Calculated properties

DD-r2SCAN gives the H–W complex (H_i–W_Hf) in monoclinic hafnium oxide (total magnetic moment 2 μB for q = -1 and 1 μB for q = -2, metastable configuration at q = -1) (remark: the host also self-traps holes; such values missed their lab check) a vertical emission energy if radiative (hole capture at charge -2) of 3.82 eV.
HSE predicts that the H–S complex (H_i–S_O) in alpha-quartz silica (P3221) (total magnetic moment 1 μB for q = 0 and 0 μB for q = -1, metastable configuration at q = 0) (remark: one charge is never the lowest (negative U); such energies were too low in their lab check) has a vertical emission energy if radiative (electron capture at charge 0) of 2.44 eV, a vertical photoionization energy (electron release from charge -1) of 5.17 eV, a vertical emission energy if radiative (hole capture at charge -1) of 2.65 eV and a vertical photoionization energy (hole release from charge 0) of 5.38 eV.